Computed values

A surface O atom (bonded to Si, and to Hf of the adsorbate; 0.3 Å below the adsorbate-free surface's top heavy atom) beside the adsorbed product of the step O-Hf(C5H5)(NMe2)2* + NH3 → O-Hf(NH2)(NMe2)2* + CpH (earlier: HfCp(NMe2)3 binds at O-H and loses NMe2 as HNMe2) on α-cristobalite SiO₂(101) slab with single (Q3) silanols at a coverage of 4.9 nm⁻² (coverage 0.61 per nm²) was studied in PBEsol ΔSCF on r²SCAN+rVV10 geometries (remark: its lab check passed, but had no case like this; the product may have lower forms), where its O 1s core-level binding energy (CLBE, from the surface's pre-adsorption vacuum level, aligned to one measured peak) equals 536.47 eV and its O 1s chemical shift referenced to the substrate's own O 1s line equals -1.47 eV.
Within LAK on r²SCAN geometries, an In atom (bonded to 5 O; 3.44 Å from the defect) at interstitial H (charge -1; as H on metal; nearest metals Ga at 1.6 Å, Ga at 2.0 Å, Ga at 2.8 Å, Zn at 3.3 Å and In at 3.4 Å) in amorphous InGaZnO4 of low density (4.75 g/cm³) (remark: such values missed their lab check, which had only other elements; a learned potential made the glass; usually not the lowest form at this charge) is found to have a ¹¹⁵In nuclear quadrupole coupling constant (C_Q) of 260 MHz.
SiMe3(NMe2) adsorbed on bare TiN(100) (coverage 0.86 per nm², intact) was studied in rev-vdW-DF2 (remark: the same calculation in r2SCAN+rVV10 missed its lab check), where its energy of adsorption, negative when adsorption is favorable equals -0.98 eV.
e + NbO(NH₂) → O + Nb(NH₂)+ + 2e (dissociative ionization, gas phase) was studied in PBE0-D3(BJ)//ωB97X-D3(BJ) (remark: not checked against measurements), where its thermochemical threshold at 0 K equals 13.68 eV.
Within HSE06 ΔSCF on r²SCAN+rVV10 geometries, a Cl atom (in Cl4Ta; bonded to Ta, and to Hf of the surface; Cl-Ta 2.44 Å, Cl-surface Hf 2.81 Å) of the adsorbed product of the step O-H* + TaCl5 → O-TaCl4* + HCl on hydroxylated monoclinic HfO2(-111), with 2.3 terminal OH and 2.3 bridging OH per nm² (coverage 0.76 per nm²) (remark: not checked against measurements; the product may have lower forms) is found to have a Cl 2p3/2 binding energy shift relative to the average over inequivalent Cl atoms bonded to Ta in gas-phase TaCl₅ of -2.23 eV.
polar orthorhombic (Pca21) Hf0.5Zr0.5O2 with Sc on 6.25% of the cation sites and compensating vacancies on 1.56% of the O sites ((001) film at +1% biaxial strain, one quasi-random Hf15Zr15Sc2O63 cell, uniform polarization reversal with the polar and spacer layers swapping roles) was studied in HSE06 on r²SCAN+rVV10 geometries (remark: not checked against measurements; may be too low, as this method's own top may lie elsewhere), where its polarization switching barrier equals 25.3 meV per formula unit.
gaseous TiCl3(NHMe) (name: trichloro(methylamido)titanium) was studied in ωB97X-D3(BJ), where its minimum Ti–Cl distance between central atom and ligand equals 2.179 Å, its maximum centre-to-ligand Ti–Cl distance equals 2.194 Å, its distance between the titanium and nitrogen atoms equals 1.819 Å, its smallest chlorine–titanium–chlorine angle equals 109 deg, its largest ∠Cl–Ti–Cl equals 113 deg and its Cl-Ti-N bond angle equals 107 deg.
A C atom (in C6H18HfN3; bonded to 3 H and N; C-N 1.45 Å; one of 5 alike) of the adsorbed product of the step Hf(NMe2)4 → Hf(NMe2)3* + NMe2* on pristine Ru(0001) (coverage 0.99 per nm²) was studied in r²SCAN on r²SCAN+rVV10 geometries (remark: the product may have lower forms), where its Bader atomic charge q(C) in the electronic ground state equals 0.36 e and its CLS_max − CLS_min for C 1s over like atoms (initial state) equals 0.10 eV.
An N atom (bonded to 2 C and Zr; one of 2 alike) of intact adsorbed Zr(NMe2)4 on bare Si(100), with buckled dimers (p(2×2)) (coverage 0.85 per nm²) was studied in r²SCAN on r²SCAN+rVV10 geometries, where its Bader atomic charge q(N) in the electronic ground state equals -1.26 e, its q_Bader(N) with the core hole (hole charge included) equals -1.20 e and its adsorbate's uptake of Bader electrons in response to core ionisation (overstates the charge transfer) equals 0.34.
Within ωB97M-V/C-PCM//B3LYP-D4, the reaction SiH(SiH₃)(OH)-SiH₃ + H2O (Si-Si cleavage, aqueous, Si cluster model) (3 further explicit waters, in pure water, associative path) (remark: this method missed its lab check) is found to have a free energy of activation ΔG_act (25 °C, max. rise from reactants or any prior minimum) of 110.9 kJ mol⁻¹ and a log10 of the reaction rate per bond in 1/s from the Eyring equation for pure water at 25 °C of -6.6.
Within scalar-relativistic r²SCAN, a two-atom system of uncharged Sr and Ag in free space (lowest electronic state found, relative to the separate atoms) (remark: not checked against measurements) is found to have an interaction potential at an internuclear distance of 0.3 Å of 10626.2 eV, an interaction potential at an internuclear distance of 0.35 Å of 7240.4 eV, an interaction potential at an internuclear distance of 0.4 Å of 5118.0 eV, an interaction potential at an internuclear distance of 0.45 Å of 3599.1 eV, an interaction potential at an internuclear distance of 0.5 Å of 2605.5 eV and an interaction potential at an internuclear distance of 0.6 Å of 1480.3 eV.
Within r²SCAN, In on Si's site in α-Si3N4 [P31c] (on the 6c site with 4 N neighbours at a mean 1.74 Å) is found to have a shortest In–N bond length, q = -3 of 2.25 Å and an In off-site displacement, q = -3 of 2.01 Å.
the first intermediate in the aqueous cleavage of the Si-N bond of SiH(NH2)2-NHSiH3 (a cluster model of hydrogen-rich nitride or polysilazane) by H3PO4 (3 further explicit waters, etchant at 1 mol/L, associative path; at this point: adduct) was studied in ωB97M-V/SMD//B3LYP-D4, where its WBI(Si–N_leaving) equals 0.78, its charge of the central Si in Knizia's intrinsic atomic orbital scheme equals 1.50 e, its intrinsic atomic orbital (IAO) charge of the departing nitrogen equals -1.18 e and its Wiberg bond order of the new Si–O bond equals 0.47.
The Ti_Mo-O_i pair in cubic Mo (molybdenum) [Im3̄m, No. 229] (108-site supercell) was studied in r²SCAN, where its Ti–O distance in the lowest-energy configuration found equals 1.87 Å.